Computed values

crystal	space group	case	experiment	theory	remark	surface energy per unit area [J m-2]
osbornite (TiN)	-	(110) slab, 9.0 Å film	-	DFT-PBE	-	2.58
chalcopyrite MgSiAs2 (110) surface	I-42d	12.6 Å film	-	DFT-PBEsol	-	0.71
HfSiO4	F-43m	(110) surface, 11.7 Å film	-	MACE-MPA-0+D3(BJ) (machine-learned potential)	-	1.50
hexagonal ZrBeSi (11-20) surface	P63/mmc	9.3 Å film	-	DFT-PBE	-	2.32
orthorhombic CsSi (001) surface	Cmcm	11.7 Å film	-	SevenNet-0 (machine-learned potential)	-	0.33
rhombohedral ordered Zr0.5Ti0.5C (11-20) surface	R-3m	8.0 Å film	-	PET-OMAD-S (machine-learned potential)	-	3.51
hexagonal AlCo (11-20) surface	P-6m2	8.1 Å film	-	MEAM (force field)	-	1.97
cubic Li3As (110) surface	Fm-3m	19.5 Å film	-	TPSS	doubtful: it includes the strain energy of another functional's geometry	0.70
Ta2NbSi6	C222	(001) surface, 19.7 Å film	-	DFT-PBEsol	-	2.66
γ-LiAlO2 (001) surface	-	4.7 Å film	-	MACE-MPA-0 (machine-learned potential)	-	1.53
hexagonal ordered Ta0.5Nb0.5N (11-20) surface	P-6m2	5.8 Å film	-	PET-OMAD-S (machine-learned potential)	-	2.90
monoclinic ZrO2 (001) surface	P21/c	5.2 Å film	ZrO2 (monoclinic, P21/c): mean surface energy = 1.9 J/m² (surface enthalpy, derived from experimental data)	MACE-MPA-0+D3(BJ) (machine-learned potential)	-	1.27
GaHg	P213	(001) surface, 11.4 Å film	-	PET-OMat-S (machine-learned potential)	-	0.09
ZrGa3	I4/mmm	(100) surface, 3.9 Å film	-	PET-OMat-S (machine-learned potential)	-	1.32
VNbO4	I-4m2	(100) surface, 7.7 Å film	-	RPBE	doubtful: it includes the strain energy of another functional's geometry	0.44
rock-salt ZrC	Fm-3m	(001) surface, 4.7 Å film	ZrC (Fm-3m): mean surface energy = 0.9 J/m²	DFT-PBE	doubtful: it includes the strain energy of another functional's geometry	1.63